Computed values

## C4H12F2CuN20 in No. 104
HSE06+D3(BJ) results
bulk modulus K: 25 GPa

## Cr3Pt4Cu in P4/mmm
SevenNet-l3i5 (machine-learned potential) results
remark: not the ground state
bulk modulus K: 161 GPa

## Ir7In intermetallic in No. 225, using the Pt7In cell parameters
DFT (r2SCAN) results
bulk modulus K: 235 GPa

## TiMo3 in Fm-3m
DFT-PBEsol results
bulk modulus K: 238 GPa

## vanadium palladium silicide (V2PdSi2) in No. 127
SevenNet-l3i5 (machine-learned potential) results
bulk modulus K: 185 GPa

## C6H18Si2Po in No. 15
PET-MAD-S 1.6+D3(BJ) (machine-learned potential) results
bulk modulus K: 8 GPa

## Au2NiSn intermetallic in No. 123
hybrid DFT (HSE06) results
bulk modulus K: 120 GPa

## Ta2Ni12AlGa in I4/mmm
PET-OMat-S (machine-learned potential) results
bulk modulus K: 204 GPa

## PtTiGeSi in No. 99
DFT (r2SCAN) results
bulk modulus K: 149 GPa

## Mo3NbC2N2 in No. 166
PET-MAD-S 1.6 (machine-learned potential) results
bulk modulus K: 258 GPa

## Pb5CdSe3Te3 in No. 156
GFN1-xTB (tight binding) results
bulk modulus K: 74 GPa

## niobium vanadium nitride (Nb2V3N5) in No. 187
PET-OMat-S (machine-learned potential) results
bulk modulus K: 331 GPa

## Mn2Co4AlSn in R-3m, on the lattice of Mn2Co4AlGe
DFT (r2SCAN) results
bulk modulus K: 259 GPa

## WIrCu4 intermetallic in No. 216
DFT (r2SCAN) results
bulk modulus K: 250 GPa

## V2Al intermetallic in No. 69
hybrid DFT (HSE06) results
bulk modulus K: 173 GPa

## potassium palladium oxide (K2PdO2) in No. 71
BEEF-vdW results
bulk modulus K: 51 GPa